Simulation summary

Calculations on MgCuAs (101) in P4/nmm, #129 (Mg termination above Cu, from the bulk band edges) with r²SCAN yield a VBM depth below vacuum of 2.82 eV. With HSE, we obtain for BaB2S4 (10-14) in R-3c, #167 (S termination above Ba, from the bulk band edges) a VBM depth below vacuum of 6.72 eV. With r2SCAN+U, we obtain for CrSb(PO4)2 (10-1) in P21/m, #11 (O termination above 2 O, from the bulk band edges) a VBM depth below vacuum of 7.42 eV. Calculations on antiperovskite Na3OCl (100) (NaCl termination above Na2O, from the bulk band edges) with HSE yield a VBM depth below vacuum of 4.62 eV. With r2SCAN+U, we obtain for Al4Cr2O9 (10-10) in P-3c1, #165 (O termination above Al2O2, from the bulk band edges) a VBM depth below vacuum of 7.27 eV. Calculations on Cs2NaC6N9 (21-30) in P63/m, #176 (0.5 N (out of 2 N) termination above C, N (out of CN2), 0.5 N (out of NaN), C, N (out of CN2), Cs, half a layer of N and C, from the bulk band edges) with r²SCAN yield a VBM depth below vacuum of 6.47 eV. Calculations on In3GaSb4 (210) in P-43m, #215 (Sb termination above InGa, from the bulk band edges) with HSE yield a VBM depth below vacuum of 4.67 eV. With HSE, we obtain for the (100) surface of NaAgF4 in I4/mcm (ending in 2 F over NaAg, from the bulk band edges) a VBM depth below vacuum of 10.28 eV. With HSE, we obtain for Ba2Gd2O5 (100) in P4mm, #99 (Gd2O3 termination above Ba2O2, from the bulk band edges) a VBM depth below vacuum of 4.76 eV. With HSE, we obtain for Li6Nb2O7 (212) in P-1, #2 (Li termination above LiNbO, from the bulk band edges) a VBM depth below vacuum of 3.09 eV. With r²SCAN, we obtain for the (0001) surface of PbSb2O6-type CaSb2O6 in P-31m (ending in half a plane of Ca over 3 O, from the bulk band edges) a VBM depth below vacuum of 5.89 eV. With r2SCAN+U, we obtain for 4H-strontium manganite (10-11) (O (out of SrO3) termination above Sr, from the bulk band edges) a VBM depth below vacuum of 5.40 eV. With r2SCAN+rVV10, we obtain for the (11-20) surface of CdIn4P4S in R3m (ending in CdIn4P4S over CdIn4P4S, from the bulk band edges) a VBM depth below vacuum of 5.39 eV. With r²SCAN, we obtain for Ca3SnS4 (001) in P4/mmm, #123 (SnS termination above CaS, from the bulk band edges) a VBM depth below vacuum of 4.26 eV. Calculations on AgInGa4Te8 (100) in C2, #5 (Te (out of GaTe2) termination above GaTe (out of GaTe2) and Te, from the bulk band edges) with r2SCAN+rVV10 yield a VBM depth below vacuum of 5.28 eV. Calculations on K2PdS2 (010) in Immm, #71 (S termination above K2Pd, from the bulk band edges) with HSE yield a VBM depth below vacuum of 6.04 eV. Calculations on the (010) surface of Ca2Mg2As3 in C2/m (ending in Ca2Mg2As3 over Ca2Mg2As3, from the bulk band edges) with r²SCAN yield a VBM depth below vacuum of 4.07 eV. With HSE, we obtain for lanthanum oxyselenide (01-11) in P-3m1, #164 (O termination above La, from the bulk band edges) a VBM depth below vacuum of 5.23 eV. With r²SCAN, we obtain for Ba2LaRuO6 (001) in C2/m, #12 (half a layer of La termination above O, from the bulk band edges) a VBM depth below vacuum of 2.50 eV. Calculations on calcium nitride bromide (10-14) in R-3m, #166 (Ca termination above NBr, from the bulk band edges) with r²SCAN yield a VBM depth below vacuum of 3.94 eV. Calculations on the (211) surface of cubic ZnIn2S4 in Fd-3m (ending in half a plane of InS2 over ZnInS2, from the bulk band edges) with r²SCAN yield a VBM depth below vacuum of 7.38 eV. With HSE, we obtain for antifluorite dimagnesium carbide (110) (Mg2C termination above Mg2C, from the bulk band edges) a VBM depth below vacuum of 4.33 eV. With r²SCAN, we obtain for the (10-10) surface of Gd3CdAlS7 in P63 (ending in half a plane of Cd over S, from the bulk band edges) a VBM depth below vacuum of 5.55 eV. Calculations on the (001) surface of BiN2F3 in P21/m (ending in N over N, from the bulk band edges) with r2SCAN+rVV10 yield a VBM depth below vacuum of 7.88 eV. Calculations on the (110) surface of C20H12FeN8Pd in P-1 (ending in N (out of C2HN) over H, H, C2H (out of C2HN) and C, from the bulk band edges) with r2SCAN+rVV10 yield a VBM depth below vacuum of 5.24 eV. Calculations on orthorhombic Ru2Ge3 (100) (half a layer of Ge termination above Ge and Ru, from the bulk band edges) with r²SCAN yield a VBM depth below vacuum of 4.59 eV. With HSE, we obtain for Zn2Sn2Sb3As (001) in C2, #5 (half a layer of Sb termination above Zn, from the bulk band edges) a VBM depth below vacuum of 4.63 eV. Calculations on the (101) surface of BaBAsS4 in Pnma (ending in S over 2 S, from the bulk band edges) with HSE yield a VBM depth below vacuum of 6.46 eV. With HSE, we obtain for Sr2ZrTe4 (010) in Pbam, #55 (Sr termination above Te, from the bulk band edges) a VBM depth below vacuum of 4.90 eV. Calculations on the (10-12) surface of AgInMo2O8 in P-3m1 (ending in O (out of MoO4) over MoO3 (out of MoO4) and AgIn, from the bulk band edges) with r²SCAN yield a VBM depth below vacuum of 7.46 eV. Calculations on the (100) surface of thiospinel CoRh2S4 in Fd-3m (ending in 2 S over 2 Rh, from the bulk band edges) with HSE yield a VBM depth below vacuum of 6.99 eV. Calculations on Ca4GeN4 (100) in P21/c, #14 (Ca termination above N, from the bulk band edges) with HSE yield a VBM depth below vacuum of 3.32 eV.